First-principles data

Formula & System & Method & Remark & O 1s XPS binding energy shift (initial-state approximation) referenced to the mean of all O sites in the defect-free film [eV] & Initial-state O 1s core-level shift (CLS) from the same atom's binding energy in the pristine structure [eV] \\
\hline
amorphous InGaZnO$_{4}$ & O atom (neighbours Ga at 1.77 Å (which has 4 O), Ga at 1.85 Å (4 O), Zn at 2.01 Å (4 O); 3.07 Å from the defect) at an O vacancy holding one H (charge +1; as H on metal; the missing O was bonded to 2 Ga and 1 Zn; nearest metals Ga at 1.8 Å, Zn at 1.8 Å, Ga at 2.9 Å, Zn at 3.8 Å and Ga at 3.9 Å) & r²SCAN & not checked against measurements; a learned potential made the glass; without the cell's charged background, about 0.2 eV higher per unit of positive charge; with the core hole its sign may differ & 0.43 & 0.39 \\